Calculated properties

Within r2SCAN meta-GGA, Ca3Ag5Al6 (Pmmn) is found to have a volume of 20.1 Å³ per atom.